First-principles data

Formula	Symmetry	System	Theory	N(E) within ~0.4 eV of EF [states/eV per atom]
TiHfCN	P4mm, no. 99	O(C) (site 1 of 3), 1 of 12 replaced	PBEsol	0.304
Ti6PtGe2	P-62m, no. 189	Pt(Ti)[0] (13-fold site), periodic cell with 27 atoms	HSE06	0.647